{"compound": "Al in the Σ11 (113) symmetric grain boundary with a [1-10] tilt axis in bcc Mo", "system": "substitutional solute on the Mo site, 1.01 atoms nm⁻²", "method": "DFT (r2SCAN)", "nearest-neighbour Al–Mo spacing (minimum) [Å]": 2.54, "Al solute Bader net charge [e]": 1.25, "dilation normal to the GB plane relative to the clean GB [Å]": -0.01}